Computed values

luzonite Ga₀.₇₅Al₀.₂₅As, Feᵢ center, ordered alloy; r²SCAN; QTAIM charge of the Fe atom with the defect in the +2 charge state 0.77 e; QTAIM charge of the Fe atom with the defect in the +1 charge state 0.47 e; QTAIM charge of the Fe atom with the defect in the 0 charge state 0.22 e
tetragonal GeO₂, Feᵢ center; r²SCAN (remark: this charge state isn't settled); QTAIM charge of the Fe atom with the defect in the +4 charge state 1.76 e; QTAIM charge of the Fe atom with the defect in the +2 charge state 1.18 e